First-principles data

Task: estimate the r2SCAN result for double perovskite LiBa₂OsO₆.
Answer: plasma frequency 1.17 eV, rms Fermi velocity ⟨v_F²⟩^(1/2) 1.57 ×10⁵ m/s, resistivity–mean free path product (ρλ) 64.4 ×10⁻¹⁶ Ω m² and degree of transport spin polarisation 97 %

Q: What does r2SCAN give for MgZrRhZn (F-43m)?
A: The plasma frequency is 4.63 eV, the rms Fermi velocity ⟨v_F²⟩^(1/2) is 4.71 ×10⁵ m/s and the resistivity–mean free path product (ρλ) is 11.0 ×10⁻¹⁶ Ω m².

Task: estimate the r2SCAN result for YScMn₂Si₂ (P4mm, #99).
Answer: plasma frequency 1.42 eV, rms Fermi velocity ⟨v_F²⟩^(1/2) 1.63 ×10⁵ m/s, resistivity–mean free path product (ρλ) 41.9 ×10⁻¹⁶ Ω m², ωp,min 1.33 eV, largest principal plasma frequency 1.58 eV and best-axis ρλ 35.3 ×10⁻¹⁶ Ω m²

Task: estimate the r2SCAN result for Ni2Cu (P-3m1).
Answer: plasma frequency 6.71 eV, rms Fermi velocity ⟨v_F²⟩^(1/2) 3.97 ×10⁵ m/s, resistivity–mean free path product (ρλ) 5.92 ×10⁻¹⁶ Ω m², ωp,min 6.34 eV, largest principal plasma frequency 6.89 eV and best-axis ρλ 5.55 ×10⁻¹⁶ Ω m²

Q: What does r2SCAN give for Ba₂InGa₃ (Fmmm, #69)?
A: The plasma frequency is 2.65 eV, the rms Fermi velocity ⟨v_F²⟩^(1/2) is 3.88 ×10⁵ m/s, the resistivity–mean free path product (ρλ) is 30.1 ×10⁻¹⁶ Ω m², the ωp,min is 1.58 eV, the largest principal plasma frequency is 3.09 eV and the best-axis ρλ is 22.8 ×10⁻¹⁶ Ω m².

Q: What does r2SCAN give for PdAu₅Zn₄ (P4/mmm, #123)?
A: The plasma frequency is 7.89 eV, the rms Fermi velocity ⟨v_F²⟩^(1/2) is 11.6 ×10⁵ m/s, the resistivity–mean free path product (ρλ) is 9.56 ×10⁻¹⁶ Ω m², the ωp,min is 7.43 eV, the largest principal plasma frequency is 8.10 eV and the best-axis ρλ is 8.87 ×10⁻¹⁶ Ω m².

Task: estimate the r2SCAN result for Cu₇P (Fm-3m, #225).
Answer: plasma frequency 5.41 eV, rms Fermi velocity ⟨v_F²⟩^(1/2) 7.09 ×10⁵ m/s and resistivity–mean free path product (ρλ) 12.5 ×10⁻¹⁶ Ω m²

Q: What does r2SCAN give for CoRh₂ (Cm, #8)?
A: The plasma frequency is 5.13 eV, the rms Fermi velocity ⟨v_F²⟩^(1/2) is 3.53 ×10⁵ m/s, the resistivity–mean free path product (ρλ) is 7.45 ×10⁻¹⁶ Ω m², the ωp,min is 4.59 eV, the largest principal plasma frequency is 6.04 eV and the best-axis ρλ is 5.74 ×10⁻¹⁶ Ω m².

Task: estimate the r2SCAN result for Mg₂Ni₂Zn (Immm, #71).
Answer: plasma frequency 5.62 eV, rms Fermi velocity ⟨v_F²⟩^(1/2) 6.38 ×10⁵ m/s, resistivity–mean free path product (ρλ) 10.7 ×10⁻¹⁶ Ω m², ωp,min 4.96 eV, largest principal plasma frequency 6.26 eV and best-axis ρλ 8.61 ×10⁻¹⁶ Ω m²

Task: estimate the r2SCAN result for MgRu₂Si (Fm-3m, #225).
Answer: plasma frequency 7.45 eV, rms Fermi velocity ⟨v_F²⟩^(1/2) 5.95 ×10⁵ m/s and resistivity–mean free path product (ρλ) 5.77 ×10⁻¹⁶ Ω m²

Task: estimate the r2SCAN result for W2CoPt (I4/mmm).
Answer: plasma frequency 5.28 eV, rms Fermi velocity ⟨v_F²⟩^(1/2) 5.05 ×10⁵ m/s, resistivity–mean free path product (ρλ) 10.9 ×10⁻¹⁶ Ω m², ωp,min 3.93 eV, largest principal plasma frequency 5.84 eV and best-axis ρλ 8.97 ×10⁻¹⁶ Ω m²

Task: estimate the r2SCAN result for Co7Pt (Fm-3m).
Answer: plasma frequency 6.14 eV, rms Fermi velocity ⟨v_F²⟩^(1/2) 4.52 ×10⁵ m/s, resistivity–mean free path product (ρλ) 8.68 ×10⁻¹⁶ Ω m² and degree of transport spin polarisation 53 %

Q: What does r2SCAN give for Ca₂Pt₈Si (Amm2, #38)?
A: The plasma frequency is 3.64 eV, the rms Fermi velocity ⟨v_F²⟩^(1/2) is 4.64 ×10⁵ m/s, the resistivity–mean free path product (ρλ) is 18.4 ×10⁻¹⁶ Ω m², the ωp,min is 2.96 eV, the largest principal plasma frequency is 4.38 eV and the best-axis ρλ is 13.5 ×10⁻¹⁶ Ω m².

Task: estimate the r2SCAN+rVV10 result for Sr₃P (R-3m, #166).
Answer: plasma frequency 1.78 eV, rms Fermi velocity ⟨v_F²⟩^(1/2) 3.41 ×10⁵ m/s, resistivity–mean free path product (ρλ) 55.7 ×10⁻¹⁶ Ω m², ωp,min 1.21 eV, largest principal plasma frequency 2.01 eV and best-axis ρλ 43.8 ×10⁻¹⁶ Ω m²

Task: estimate the r2SCAN result for Sr₂IrPt₃Sn₄ (P-4m2, #115).
Answer: plasma frequency 4.10 eV, rms Fermi velocity ⟨v_F²⟩^(1/2) 5.21 ×10⁵ m/s, resistivity–mean free path product (ρλ) 16.2 ×10⁻¹⁶ Ω m², ωp,min 1.90 eV, largest principal plasma frequency 4.84 eV and best-axis ρλ 11.6 ×10⁻¹⁶ Ω m²

Q: What does r2SCAN give for Ba₃YAl₈ (R3m, #160)?
A: The plasma frequency is 3.93 eV, the rms Fermi velocity ⟨v_F²⟩^(1/2) is 5.90 ×10⁵ m/s, the resistivity–mean free path product (ρλ) is 19.5 ×10⁻¹⁶ Ω m², the ωp,min is 3.53 eV, the largest principal plasma frequency is 4.12 eV and the best-axis ρλ is 17.9 ×10⁻¹⁶ Ω m².

Q: What does r2SCAN give for La₃Al₃Ge₂ (Cmcm, #63)?
A: The plasma frequency is 2.54 eV, the rms Fermi velocity ⟨v_F²⟩^(1/2) is 3.30 ×10⁵ m/s, the resistivity–mean free path product (ρλ) is 26.9 ×10⁻¹⁶ Ω m², the ωp,min is 2.43 eV, the largest principal plasma frequency is 2.66 eV and the best-axis ρλ is 25.8 ×10⁻¹⁶ Ω m².

Q: What does r2SCAN give for Ti₂PdAu₆ (C2/m, #12)?
A: The plasma frequency is 2.94 eV, the rms Fermi velocity ⟨v_F²⟩^(1/2) is 3.19 ×10⁵ m/s, the resistivity–mean free path product (ρλ) is 19.7 ×10⁻¹⁶ Ω m², the ωp,min is 2.05 eV, the largest principal plasma frequency is 3.68 eV and the best-axis ρλ is 12.6 ×10⁻¹⁶ Ω m².

Q: What does r2SCAN+rVV10 give for LaBi₂Cu₂O₄Se₂ (I4/mmm, #139)?
A: The plasma frequency is 1.79 eV, the rms Fermi velocity ⟨v_F²⟩^(1/2) is 3.25 ×10⁵ m/s, the resistivity–mean free path product (ρλ) is 51.2 ×10⁻¹⁶ Ω m², the ωp,min is 0.24 eV, the largest principal plasma frequency is 2.18 eV and the best-axis ρλ is 34.4 ×10⁻¹⁶ Ω m².

Task: estimate the r2SCAN result for Ti₃Rh₂Ir (P4/mmm, #123).
Answer: plasma frequency 4.00 eV, rms Fermi velocity ⟨v_F²⟩^(1/2) 3.64 ×10⁵ m/s, resistivity–mean free path product (ρλ) 12.7 ×10⁻¹⁶ Ω m², ωp,min 3.15 eV, largest principal plasma frequency 4.36 eV and best-axis ρλ 10.7 ×10⁻¹⁶ Ω m²

Task: estimate the r2SCAN result for Ca₃Zn₈ (Immm, #71).
Answer: plasma frequency 5.84 eV, rms Fermi velocity ⟨v_F²⟩^(1/2) 7.23 ×10⁵ m/s, resistivity–mean free path product (ρλ) 11.0 ×10⁻¹⁶ Ω m², ωp,min 4.97 eV, largest principal plasma frequency 6.31 eV and best-axis ρλ 9.17 ×10⁻¹⁶ Ω m²

Task: estimate the r2SCAN result for Mg5In2Ga5 (C2/m).
Answer: plasma frequency 6.85 eV, rms Fermi velocity ⟨v_F²⟩^(1/2) 10.2 ×10⁵ m/s, resistivity–mean free path product (ρλ) 11.3 ×10⁻¹⁶ Ω m², ωp,min 6.02 eV, largest principal plasma frequency 7.27 eV and best-axis ρλ 10.4 ×10⁻¹⁶ Ω m²

Task: estimate the r2SCAN result for Ag₂Ga₄Al₃ (P-1, #2).
Answer: plasma frequency 6.59 eV, rms Fermi velocity ⟨v_F²⟩^(1/2) 9.75 ×10⁵ m/s, resistivity–mean free path product (ρλ) 12.0 ×10⁻¹⁶ Ω m², ωp,min 6.15 eV, largest principal plasma frequency 7.35 eV and best-axis ρλ 10.0 ×10⁻¹⁶ Ω m²

Q: What does r2SCAN give for Sr2CaAg9 (R-3m)?
A: The plasma frequency is 4.02 eV, the rms Fermi velocity ⟨v_F²⟩^(1/2) is 6.06 ×10⁵ m/s, the resistivity–mean free path product (ρλ) is 20.9 ×10⁻¹⁶ Ω m², the ωp,min is 3.82 eV, the largest principal plasma frequency is 4.40 eV and the best-axis ρλ is 19.4 ×10⁻¹⁶ Ω m².

Q: What does r2SCAN give for Sr3Ag4Sn4 (Immm)?
A: The plasma frequency is 4.34 eV, the rms Fermi velocity ⟨v_F²⟩^(1/2) is 6.49 ×10⁵ m/s, the resistivity–mean free path product (ρλ) is 18.9 ×10⁻¹⁶ Ω m², the ωp,min is 2.48 eV, the largest principal plasma frequency is 5.12 eV and the best-axis ρλ is 14.4 ×10⁻¹⁶ Ω m².

Task: estimate the r2SCAN result for Nd₂BiO₂ (I4/mmm, #139).
Answer: plasma frequency 4.37 eV, rms Fermi velocity ⟨v_F²⟩^(1/2) 11.0 ×10⁵ m/s, resistivity–mean free path product (ρλ) 28.3 ×10⁻¹⁶ Ω m², ωp,min 0.21 eV, largest principal plasma frequency 5.35 eV and best-axis ρλ 18.9 ×10⁻¹⁶ Ω m²

Task: estimate the r2SCAN result for BaYMg₄ (F-43m, #216).
Answer: plasma frequency 3.25 eV, rms Fermi velocity ⟨v_F²⟩^(1/2) 4.23 ×10⁵ m/s and resistivity–mean free path product (ρλ) 20.6 ×10⁻¹⁶ Ω m²

Q: What does r2SCAN give for Mn₂AgZn₉ (P4/mmm, #123)?
A: The plasma frequency is 3.82 eV, the rms Fermi velocity ⟨v_F²⟩^(1/2) is 5.06 ×10⁵ m/s, the resistivity–mean free path product (ρλ) is 19.1 ×10⁻¹⁶ Ω m², the ωp,min is 3.50 eV, the largest principal plasma frequency is 3.97 eV and the best-axis ρλ is 18.5 ×10⁻¹⁶ Ω m².

Q: What does r2SCAN give for Ti₃Ta₃Ir₂ (R32, #155)?
A: The plasma frequency is 3.54 eV, the rms Fermi velocity ⟨v_F²⟩^(1/2) is 3.66 ×10⁵ m/s, the resistivity–mean free path product (ρλ) is 15.4 ×10⁻¹⁶ Ω m², the ωp,min is 3.51 eV, the largest principal plasma frequency is 3.61 eV and the best-axis ρλ is 14.6 ×10⁻¹⁶ Ω m².

Q: What does r2SCAN give for U₅Mo₁₀B₂₄ (Pmmn, #59)?
A: The plasma frequency is 1.05 eV, the rms Fermi velocity ⟨v_F²⟩^(1/2) is 1.10 ×10⁵ m/s, the resistivity–mean free path product (ρλ) is 58.2 ×10⁻¹⁶ Ω m², the ωp,min is 0.66 eV, the largest principal plasma frequency is 1.48 eV and the best-axis ρλ is 33.9 ×10⁻¹⁶ Ω m².

Task: estimate the r2SCAN result for TiNbFeCo (F-43m, #216).
Answer: plasma frequency 3.82 eV, rms Fermi velocity ⟨v_F²⟩^(1/2) 3.28 ×10⁵ m/s, resistivity–mean free path product (ρλ) 12.2 ×10⁻¹⁶ Ω m² and degree of transport spin polarisation 11 %

Task: estimate the r2SCAN result for TiRh₂Zn (Fm-3m, #225).
Answer: plasma frequency 2.46 eV, rms Fermi velocity ⟨v_F²⟩^(1/2) 5.35 ×10⁵ m/s and resistivity–mean free path product (ρλ) 45.3 ×10⁻¹⁶ Ω m²